Calculated properties

amorphous InGaZnO4 of low density (5.53 g/cm³), O atom (bonded to 2 In and 2 Zn; 3.06 Å from the defect) at interstitial H (charge -1; as a hydroxyl; nearest metals In at 2.5 Å, In at 2.7 Å, Zn at 2.7 Å, In at 2.7 Å and In at 2.9 Å) by r2SCAN (remark: such values missed their lab check; a learned potential made the glass; metals trap two of the electrons, and in HSE06 such forms are almost never as stable as charge +1; includes a lasting rearrangement of the glass) -> ¹⁷O NMR quadrupolar coupling parameter C_Q -2.30 MHz, η_Q 0.84